Cu2HgSnSe2S2 (C2) / HSE06+SOC / undoped carriers of each sign (300 K) 2.6e+14 per cm³ / undoped carriers of each sign (600 K) 1.1e+17 per cm³ / undoped carriers of each sign (900 K) 1.2e+18 per cm³
γ-MoC / HSE06+SOC / undoped carriers of each sign (300 K) 3e+21 per cm³ / undoped carriers of each sign (600 K) 3e+21 per cm³ / undoped carriers of each sign (900 K) 3.1e+21 per cm³
trigonal Bi$_4$GeSe$_7$ (P-3m1) / HSE06+SOC / undoped carriers of each sign (300 K) 2.2e+16 per cm³ / undoped carriers of each sign (600 K) 9.6e+17 per cm³ / undoped carriers of each sign (900 K) 6.1e+18 per cm³
Zn2TeSe (P3m1) / r2SCAN+SOC (remark: The undoped crystal's own electrons and holes change the coefficient by 10 μV/K or more up to 10¹⁸ per cm³ at 900 K, and the second set's often at heavier doping and lower temperature too. Those values hang on the gap, and on giving electrons and holes the same relaxation time. r2SCAN usually makes a gap too narrow. HSE06 gives these bands a gap of 1.21 eV) / undoped carriers of each sign (600 K) 5.7e+15 per cm³ / undoped carriers of each sign (900 K) 1.4e+17 per cm³
monoclinic Ba$_2$Mg$_2$As$_3$ (C2/m) / HSE06+SOC / undoped carriers of each sign (600 K) 2e+16 per cm³ / undoped carriers of each sign (900 K) 6.3e+17 per cm³
orthorhombic Cs$_3$AuGe$_4$ (Pmmn) / r2SCAN+SOC (remark: The undoped crystal's own electrons and holes change the coefficient by 10 μV/K or more up to 10¹⁸ per cm³ at 900 K, and the second set's often at heavier doping and lower temperature too. Those values hang on the gap, and on giving electrons and holes the same relaxation time. r2SCAN usually makes a gap too narrow. HSE06 gives these bands a gap of 1.24 eV) / undoped carriers of each sign (600 K) 1.2e+16 per cm³ / undoped carriers of each sign (900 K) 5.4e+17 per cm³
tetragonal Cu$_2$BeSnS$_4$ (I-42m) / r2SCAN+SOC (remark: The undoped crystal's own electrons and holes change the coefficient by 10 μV/K or more up to 10¹⁹ per cm³ at 600 K and up to 10²⁰ at 900 K, and the second set's often at heavier doping and lower temperature too. Those values, of which some even have their sign reversed, hang on the gap, and on giving electrons and holes the same relaxation time. r2SCAN usually makes a gap too narrow. HSE06 gives these bands a gap of 1.16 eV) / undoped carriers of each sign (300 K) 1.4e+16 per cm³ / undoped carriers of each sign (600 K) 1.5e+18 per cm³ / undoped carriers of each sign (900 K) 1.2e+19 per cm³
monoclinic Ba$_2$Ca$_3$Bi$_4$ (P2$_1$/c) / HSE06+SOC / undoped carriers of each sign (300 K) 3.8e+16 per cm³ / undoped carriers of each sign (600 K) 3.9e+18 per cm³ / undoped carriers of each sign (900 K) 2.5e+19 per cm³
PbBi4Te7 (P-3m1) / HSE06+SOC / undoped carriers of each sign (300 K) 1.2e+18 per cm³ / undoped carriers of each sign (600 K) 1e+19 per cm³ / undoped carriers of each sign (900 K) 2.8e+19 per cm³
monoclinic BeSnAsP (Cc) / HSE06+SOC / undoped carriers of each sign (900 K) 1.4e+16 per cm³
Ti2ReB2 (P4/mbm) / HSE06+SOC / undoped carriers of each sign (300 K) 8.4e+21 per cm³ / undoped carriers of each sign (600 K) 8.4e+21 per cm³ / undoped carriers of each sign (900 K) 8.4e+21 per cm³
tetragonal ZrP$_2$S$_6$ (P4$_2$/m) / r2SCAN+SOC / undoped carriers of each sign (900 K) 1.6e+15 per cm³
orthorhombic PdSnS (Pca2$_1$) / r2SCAN+SOC (remark: The undoped crystal's own electrons and holes change the coefficient by 10 μV/K or more up to 10¹⁹ per cm³ at 300 K, up to 10²⁰ at 600 K and up to 10²⁰ at 900 K, and the second set's often at heavier doping and lower temperature too. Those values, of which some even have their sign reversed, hang on the gap, and on giving electrons and holes the same relaxation time. r2SCAN usually makes a gap too narrow. HSE06 gives these bands a gap of 0.33 eV) / undoped carriers of each sign (300 K) 6.4e+17 per cm³ / undoped carriers of each sign (600 K) 1.4e+19 per cm³ / undoped carriers of each sign (900 K) 5.6e+19 per cm³
monoclinic Mg$_3$Hf$_2$ZrN$_6$ (C2/m) / r2SCAN+SOC / undoped carriers of each sign (900 K) 1.4e+16 per cm³
BiGeTe3 (C2/m) / HSE06+SOC / undoped carriers of each sign (300 K) 1.9e+19 per cm³ / undoped carriers of each sign (600 K) 6.8e+19 per cm³ / undoped carriers of each sign (900 K) 1.4e+20 per cm³
rhombohedral HgSbAs (R3m) / r2SCAN+SOC (remark: The undoped crystal's own electrons and holes change the coefficient by 10 μV/K or more up to 10²¹ per cm³ at 300 K, up to 10²¹ at 600 K and up to 10²¹ at 900 K, and the second set's often at heavier doping and lower temperature too. Those values, of which some even have their sign reversed, hang on the overlap, and on giving electrons and holes the same relaxation time. r2SCAN can close a real gap. HSE06 gives these bands no gap) / undoped carriers of each sign (300 K) 6.6e+20 per cm³ / undoped carriers of each sign (600 K) 6.9e+20 per cm³ / undoped carriers of each sign (900 K) 7.3e+20 per cm³